Calculations on NaCrF6 (space group Pnma) with r²SCAN+U yield an average on-site IFC (Na) of 45 N/m, an average on-site IFC (Cr) of 719 N/m and an average on-site IFC (F) of 158 N/m.
Calculations on Sr2MnO4 (space group I4/mmm) with r²SCAN+U yield an average on-site IFC (Sr) of 135 N/m, an average on-site IFC (Mn) of 399 N/m and an average on-site IFC (O) of 169 N/m.
Calculations on CoSeO4·H2O (space group C2/c) with r²SCAN+U yield an average on-site IFC (Co) of 178 N/m, an average on-site IFC (H) of 251 N/m, an average on-site IFC (Se) of 932 N/m and an average on-site IFC (O) of 324 N/m.
With r²SCAN, we obtain for Ba2PdF6 (space group Cmce) an average on-site IFC (Ba) of 110 N/m, an average on-site IFC (Pd) of 376 N/m and an average on-site IFC (F) of 91 N/m.
With r²SCAN, we obtain for Ag4CdGe2S7 (space group Cc) an average on-site IFC (Ag) of 44 N/m, an average on-site IFC (Cd) of 87 N/m, an average on-site IFC (Ge) of 239 N/m and an average on-site IFC (S) of 135 N/m.
Calculations on CuAsTeO6 (space group P-31c) with r²SCAN yield an average on-site IFC (Cu) of 30 N/m, an average on-site IFC (As) of 492 N/m, an average on-site IFC (Te) of 649 N/m and an average on-site IFC (O) of 217 N/m.
With r²SCAN, we obtain for Sr2Ti4O9F2 (space group C2/m) an average on-site IFC (Sr) of 93 N/m, an average on-site IFC (Ti) of 381 N/m, an average on-site IFC (O) of 214 N/m and an average on-site IFC (F) of 82 N/m.
Calculations on BaNi(SeO4)2 (space group R-3) with r²SCAN+U yield an average on-site IFC (Ba) of 66 N/m, an average on-site IFC (Ni) of 184 N/m, an average on-site IFC (Se) of 933 N/m and an average on-site IFC (O) of 262 N/m.
With r²SCAN, we obtain for niobium arsenide (NbAs) (space group P-6m2) an average on-site IFC (Nb) of 244 N/m and an average on-site IFC (As) of 203 N/m.
Calculations on Na3SbS3 (space group P213) with r²SCAN yield an average on-site IFC (Na) of 28 N/m, an average on-site IFC (Sb) of 183 N/m and an average on-site IFC (S) of 84 N/m.
With r²SCAN+U, we obtain for RbWO(P2O7) (space group P21/c) an average on-site IFC (Rb) of 35 N/m, an average on-site IFC (W) of 695 N/m, an average on-site IFC (P) of 1026 N/m and an average on-site IFC (O) of 368 N/m.
With r²SCAN, we obtain for Dy2O3 (space group Ia-3) an average on-site IFC (Dy) of 256 N/m and an average on-site IFC (O) of 170 N/m.
With r²SCAN+rVV10, we obtain for CuGaI4 (space group I-4) an average on-site IFC (Cu) of 50 N/m, an average on-site IFC (Ga) of 141 N/m and an average on-site IFC (I) of 75 N/m.
With r²SCAN+rVV10, we obtain for K4La3NpSe8 (space group R-3m) an average on-site IFC (K) of 34 N/m, an average on-site IFC (La) of 116 N/m, an average on-site IFC (Np) of 115 N/m and an average on-site IFC (Se) of 75 N/m.
Calculations on MnAlO3 (space group P-1) with r²SCAN+U yield an average on-site IFC (Mn) of 327 N/m, an average on-site IFC (Al) of 300 N/m and an average on-site IFC (O) of 252 N/m.
Calculations on Ba3Mn2O6 (space group I4/mmm) with r²SCAN+U yield an average on-site IFC (Ba) of 111 N/m, an average on-site IFC (Mn) of 237 N/m and an average on-site IFC (O) of 100 N/m.
Calculations on ScRhSi2 (space group Pnma) with r²SCAN yield an average on-site IFC (Sc) of 142 N/m, an average on-site IFC (Rh) of 200 N/m and an average on-site IFC (Si) of 165 N/m.
Calculations on Sc3Ni4Si4 (space group Immm) with r²SCAN yield an average on-site IFC (Sc) of 146 N/m, an average on-site IFC (Ni) of 143 N/m and an average on-site IFC (Si) of 181 N/m.
With r²SCAN, we obtain for double perovskite Ba2YOsO6 an average on-site IFC (Ba) of 85 N/m, an average on-site IFC (Y) of 263 N/m, an average on-site IFC (Os) of 636 N/m and an average on-site IFC (O) of 179 N/m.
Calculations on HfTa3C4 (space group Pm-3m) with r²SCAN yield an average on-site IFC (Hf) of 336 N/m, an average on-site IFC (Ta) of 216 N/m and an average on-site IFC (C) of 252 N/m.
Calculations on Tb3Mn3Ga2Si (space group P-62m) with r²SCAN yield an average on-site IFC (Tb) of 109 N/m, an average on-site IFC (Mn) of 78 N/m, an average on-site IFC (Ga) of 100 N/m and an average on-site IFC (Si) of 105 N/m.
Calculations on Ba2SrCaSe4 (space group P2/m) with r²SCAN+rVV10 yield an average on-site IFC (Ba) of 76 N/m, an average on-site IFC (Sr) of 78 N/m, an average on-site IFC (Ca) of 57 N/m and an average on-site IFC (Se) of 69 N/m.
With r²SCAN, we obtain for La2O2(CO3) (space group C2/c) an average on-site IFC (La) of 199 N/m, an average on-site IFC (C) of 889 N/m and an average on-site IFC (O) of 280 N/m.
With r²SCAN, we obtain for Zn4MnOS4 (space group Cm) an average on-site IFC (Zn) of 116 N/m, an average on-site IFC (Mn) of 128 N/m, an average on-site IFC (O) of 149 N/m and an average on-site IFC (S) of 156 N/m.
With r²SCAN, we obtain for Zr3ZnN (space group Cmcm) an average on-site IFC (Zr) of 182 N/m, an average on-site IFC (Zn) of 97 N/m and an average on-site IFC (N) of 186 N/m.
With r²SCAN, we obtain for aluminum niobate (AlNbO4) (space group C2/m) an average on-site IFC (Al) of 283 N/m, an average on-site IFC (Nb) of 619 N/m and an average on-site IFC (O) of 267 N/m.
With r²SCAN, we obtain for GdWO4Cl (space group C2/m) an average on-site IFC (Gd) of 182 N/m, an average on-site IFC (W) of 1063 N/m, an average on-site IFC (O) of 277 N/m and an average on-site IFC (Cl) of 64 N/m.
With r²SCAN+rVV10, we obtain for Cd3TeS2 (space group Fdd2) an average on-site IFC (Cd) of 89 N/m, an average on-site IFC (Te) of 116 N/m and an average on-site IFC (S) of 120 N/m.
Calculations on RbEuSiS4 (space group P2_12_12_1) with r²SCAN+rVV10 yield an average on-site IFC (Rb) of 25 N/m, an average on-site IFC (Eu) of 109 N/m, an average on-site IFC (Si) of 297 N/m and an average on-site IFC (S) of 130 N/m.
With r²SCAN, we obtain for w-BN (space group P63mc) an average on-site IFC (B) of 525 N/m and an average on-site IFC (N) of 610 N/m.
With r²SCAN+rVV10, we obtain for Ba5Bi3O (space group I4/mcm) an average on-site IFC (Ba) of 59 N/m, an average on-site IFC (Bi) of 49 N/m and an average on-site IFC (O) of 80 N/m.
With r²SCAN, we obtain for Ag3AuS2 (space group I4132) an average on-site IFC (Ag) of 42 N/m, an average on-site IFC (Au) of 113 N/m and an average on-site IFC (S) of 100 N/m.